DFT results

Sr₂MoO₄ (space group P2₁/c); r2SCAN+U; shear modulus 58 GPa; E 151 GPa
Cs₄Sb₂IBr₂Cl₉(112) surface (space group I-4m2); r2SCAN; ionization potential 5.28 eV
LiAg₂VO₄ (space group I-4); r2SCAN; magnetic moment per atom 0.00 Bohr magnetons per atom
NiVF4 (space group P2/c); r2SCAN+U; density 4.44 g/cm3; signed distance to the hull of all other phases (positive above) 59 meV per atom